DFT results

SnRbCsCl$_6$ in F-43m, No. 216 was studied in PW91 (remark: doubtful: it includes the strain energy of another functional's geometry), where its excess enthalpy over a mechanical mixture of Fm-3m Rb$_2$SnCl$_6$ and Fm-3m Cs$_2$SnCl$_6$ equals -4.107 meV per atom.